DFT results

ordered GeSe0.5Te0.5 in Cm, No. 8 | LAK | calculated E_g^dir: 0.808 eV
Sn5Ge3Si4 in Pm, No. 6, Bi incorporated on the Sn sublattice (Bi_Sn) (site 5 of 5), 1 in every 10 substituted | DFT-r2SCAN | DOS within ~0.4 eV of E_F: 0.178 states/eV per atom